Calculated properties

r2SCAN+U+rVV10 run on triclinic CrRbBr3 (P-1, #2) finished: electron DOS mass m_de = 5.1 mₑ, effective conduction band density of states (300 K) = 2.9e+20 per cm³, energy difference from the first conduction band to the next with the same spin = 2.10 eV, opposite-spin CB edge relative to the overall CB minimum = 0.04 eV, hole effective mass m_p* = 6.1 mₑ, hole density-of-states effective mass = 6.5 mₑ